Simulation summary

crystal & theory & remark & segregation energy referenced to the identical defect in bulk MoSi$_{2}$ (negative values favor segregation) [eV] \\
\hline
diffusion of the pair of substitutional Cl and a vacancy on Si sites along the (112)[1-10] symmetric tilt grain boundary in C11b MoSi2 & RPBE & not checked against measurements & -2.16 \\